Simulation summary

1. cubic indium sesquioxide, gallium–gallium complex (Ga(In)–Ga(In)), charge +1, spin 1/2, on the In site with 6 O at a mean 2.18 Å and the In site with 6 O at a mean 2.19 Å, about C1 symmetry, nucleus: In with 6 O at 2.09 to 2.32 Å, 4.85 Å from the atom with the most spin: PBEsol on HSE06 geometries (remark: the isotropic part lacks core polarization) isotropic part of the ¹¹⁵In hyperfine interaction -40.4 MHz, anisotropic ¹¹⁵In hyperfine interaction constant b (A∥ = a + 2b) 1.56 MHz